an interstitial O defect in the near-interface region of a SiO2/4H-SiC(11-20) stack (amorphous SiO2 layer, 0.6 Å away from interface 1, bonded to 2 silicon atom(s) when the charge is +2 and 2 when it is -2) was studied in TASK (remark: one site in one model; the defect moves or rebonds away from this site; the same calculation in HSE06 missed its lab check), where its effective electron correlation energy, U_eff, of the defect in charge state +1 equals -0.59 eV.